At the DFT-PBEsol level, PtPd₃Mn₄ in I4/mmm (-1.2% uniaxial strain along [100]) shows a density of states within about 0.4 eV of the Fermi level of 0.565 states/eV per atom, a highest zone-centre vibration of the computed cell of 250.8 cm⁻¹, a largest spin moment on one atom of 3.638 μB, an energy relative to the unstrained cell of 0.940 meV/atom and a uniaxial stress, positive in tension of -1.782 GPa.